DFT results

Q: What does r²SCAN ΔSCF on r²SCAN+rVV10 geometries give for a Mo atom (bonded to 4 N, and to 3 Mo of the surface) of intact adsorbed Mo(NMe2)4 on Mo(110) (clean surface) (adsorption density 0.89 nm⁻²) (remark: its lab check passed, but had no case like this; partly dissociated, with a bond stretched by over 18%; less sure for a transition metal in a compound)?
A: The Mo 3d5/2 binding energy (referenced to the Fermi level, calibrated to one measured line) is 228.25 eV, the Mo 3d5/2 core-level shift with respect to the substrate line is 0.36 eV, the Mo 3d5/2 initial-state shift vs. the substrate line is 0.64 eV and the final-state (screening) contribution to the Mo 3d5/2 binding energy shift from the substrate line is -0.28 eV.